First-principles data

| formula | space group | case | functional | remark | result |
|---|---|---|---|---|---|
| Sc6Te3SeS2(010) slab | #12 | 5.8 Å slab | r2SCAN+SOC | - | work function φ 3.06 eV |
| Pd3La2MgAs4 | #115 | Cd at the Mg position (Cd_Mg), sublattice concentration 1/4 | r2SCAN+SOC | doubtful: it includes the strain energy of another functional's geometry | substitutional energy 0.99 eV |
| PdTi | - | slab cut parallel to the (010) plane, ca. 11 Å thick, in the ordered crystal's own setting, outermost Pd sites occupied by Ni | HSE06 | - | work function φ 3.99 eV |
| AlTa2C MAX phase | - | As at the Al position (As_Al), sublattice concentration 1/8 | r2SCAN | - | electronic DOS in a window of about ±0.4 eV centered on the Fermi energy 0.357 states/eV per atom |
| Ga6S6Te2Se | #12 | - | rMS-RPBEl | - | electronic DOS in a window of about ±0.4 eV centered on the Fermi energy 0.239 states/eV per atom |
| K4InGa3S8 | P1 | - | r2SCAN | - | hole effective mass mh* harmonically averaged over directions 1.121 mₑ; ΔE_mix vs. Pna21 KInS2 and Pna21 KGaS2 2.796 meV per atom |
| rhombohedral BaTiO3 | R3m | Br substituting for O, 1 in 21 | HSE06 | - | substitutional energy 5.27 eV |
| tetragonal InTe | #140 | - | PBEsol | - | computed energy separation between the highest filled and lowest empty states 0.000 eV |
| AuPdBa4 | #15 | - | PBEsol | without LO-TO splitting | maximum zone-center phonon frequency (no LO-TO splitting) 101 cm^-1 |
| NiVGe(110) slab | #11 | 11.3 Å slab | N12 | - | work function φ 3.82 eV |
| Mn2MgF6(10-11) slab | #148 | 9.2 Å slab | r2SCAN+rVV10 | - | net spin moment 1.11 μ_B/atom |
| CuPt2Hf(100) slab | #139 | 4.0 Å slab | PBEsol | - | work function φ 4.79 eV |